clean 2×1-reconstructed Si(001) surface with one As impurity just beneath the reaction site, reaction Si2H6(g) → Si2H5* + H* (dissociative adsorption) at the two atoms of one dimer (bare Si and bare Si), 2.36 nm² surface cell
functional: r2SCAN+rVV10
d(Si–Si) at the TS (bond formed): 2.88 Å
d(H–Si) at the TS (bond formed): 1.59 Å
transition-state interatomic distance of the Si–H bond broken in the reaction: 1.76 Å
lower bound on the imaginary mode frequency at the first-order saddle point: 197 1/cm

dissociation of gaseous AuCl into Au and Cl atoms
functional: r2SCAN-D4//ωB97X-D3(BJ)
remark: not checked against measurements
dissociation energy at 0 K: 3.05 eV

the gas-phase dissociative electron attachment e⁻ + CrOF4 → CrF4⁻ + O
functional: r2SCAN-D4//ωB97X-D3(BJ)
remark: not checked against measurements
Eth (thermochemical, 0 K): -0.08 eV

ZrO₂ in the tetragonal P42/nmc structure with Er replacing 6.25% of the cations, charge-balanced by vacancies on 1.56% of the O sites, on a (111) polar-phase template at -2% epitaxial strain, in its own energetically favored orientation, one Zr₃₀Er₂O₆₃ quasirandom configuration
functional: r2SCAN+rVV10
mass density: 6.324 g/cm3
effective frequency of the polar phonons: 244 1/cm

reaction SiH2N(C(CH3)(NCH3))(CH3)* → Me-amd* + SiH2* on CoSi(100), Me-amd: N,N'-dimethylacetamidinate
functional: non-spin-polarized r2SCAN+rVV10//rev-vdW-DF2
remark: the same calculation in rev-vdW-DF2 missed its lab check; these minima needn't be the lowest
forward activation energy from the local minimum immediately preceding the transition state: 0.094 eV
reverse barrier from the local minimum just after the transition state: 0.159 eV

gas-phase reaction GeMe3(NHEt) → GeMe3 + NHEt
functional: a collision-limit estimate on ωB97M-V//PBE0-D3(BJ)
remark: not checked against measurements
log10(k∞,max/s⁻¹) at 200 °C: -18.3
log10(k∞,max/s⁻¹) at 300 °C: -11.8
log10(k∞,max/s⁻¹) at 400 °C: -7.2

amorphous In2O3, In atom (with a share of the trapped electrons; neighbours O at 2.08, 2.12, 2.31 and 2.39 Å; nearest metal In at 2.80 Å; 1.97 Å from the defect) at an O vacancy (charge 0; the missing O was bonded to 4 In; nearest metals In at 1.8 Å, In at 2.0 Å, In at 2.6 Å, In at 3.0 Å and In at 3.7 Å)
functional: HSE06 ΔSCF on r2SCAN geometries
remark: not checked against measurements; a learned potential made the glass; it may ionize in a larger cell
In 3d binding energy relative to the average for indium in the defect-free film: -0.22 eV

α-quartz SiO2 in P3221, interstitial Ag, net spin 1 μB at charge +2 and 0 μB at charge +1
functional: HISS
remark: this method missed its lab check
(+1/+2) charge transition level above the VBM: 0.69 eV
(+1/+2) charge transition level below the CBM: 8.28 eV

β-phase Si₃N₄(0001) with surface group densities of 6.0 nm⁻² (NH₂) and 6.0 nm⁻² (NH), reaction N-H* + N-Si(SiCl3)Cl2* → (N)2Si(SiCl3)Cl* + HCl (later ligand exchange; following N-H* + Si2Cl6 → N-Si(SiCl3)Cl2* + HCl; the grafted Si is bonded to one NH of the surface; SiCl3 = trichlorosilyl), 1.50 nm² surface cell
functional: r2SCAN+rVV10
remark: the saddle may be that of another motion
ZPE correction to the barrier: -0.12 eV

Gd-doped monoclinic Hf₀.₅Zr₀.₅O₂ (P21/c) with Gd on 6.25% of cation sites and charge-compensating vacancies on 1.56% of O sites, on a (001) polar-phase template at -1% epitaxial strain, in its own energetically favored orientation, one Hf₁₅Zr₁₅Gd₂O₆₃ quasirandom configuration
functional: r2SCAN+rVV10
V per cation: 34.55 Å³
σin-plane, mean (+ tensile, − compressive): -5.4 GPa

Yb-doped monoclinic Hf₀.₅Zr₀.₅O₂ (P21/c) with Yb on 6.25% of cation sites and charge-compensating vacancies on 1.56% of O sites, fully relaxed, single Hf₁₅Zr₁₅Yb₂O₆₃ SQS
functional: r2SCAN+rVV10
remark: not checked against measurements; 4f levels left out
calculated band gap (counting any defect levels): 3.82 eV

(0001)-oriented α-Al₂O₃ with its surface hydroxylated to 15.3 bridging OH per nm², surface O atom (bonded to H and 2 Al, and to Ti of the adsorbate; donating 2 H bonds to O; level with the adsorbate-free surface's top heavy atom; one of 3 alike) beside intact adsorbed TiCl4, surface coverage 0.73 nm⁻²
functional: r2SCAN ΔSCF on r2SCAN+rVV10 geometries
remark: its lab check passed, but had no case like this
O 1s core-level binding energy (CLBE, from the surface's pre-adsorption vacuum level, aligned to one measured peak): 535.95 eV
O 1s BE shift from the substrate signal: 1.71 eV
initial-state contribution to the substrate-referenced oxygen 1s binding-energy shift: 1.46 eV
final-state term of ΔEB(O 1s) relative to the substrate peak: 0.25 eV

Br⁻ production by DEA to gas-phase SBr₂ with SBr as the neutral fragment
functional: B2GP-PLYP-D3(BJ)//ωB97X-D3(BJ)
remark: not checked against measurements
Eth (thermochemical, 0 K): -1.24 eV

O in place of one Si atom 5.1 Å below the Si-terminated C49-TiSi2(021) surface, axes a < c < b, O relaxes off the site
functional: r2SCAN+rVV10 on rescaled rev-vdW-DF2 geometries
remark: the same calculation in rev-vdW-DF2 missed its lab check on pure metals; the real surface would probably be partly covered by its own adatoms
reaction energy for substituting O for Si, consuming H₂O(g) and releasing H₂(g) and Si(s): 2.05 eV

adsorbate-free ZrN(100), etch step HBr(g) → Br (on 1 Zr) + H (on 1 N) (HBr splitting its H-Br bond, starting over Zr and N), 1.36 nm² surface cell
functional: rev-vdW-DF2//r2SCAN+rVV10
remark: not checked against measurements
ΔE_rxn (separated reactants → product): -1.80 eV

gas-phase reaction [AlH2I]2 → 2 AlH2I
functional: PBE0-D3(BJ)
remark: not checked against measurements
enthalpy of dissociation at 298 K: 133.3 kJ mol⁻¹
entropy change of the reaction at 298 K and 1 bar: 167 J/(mol K)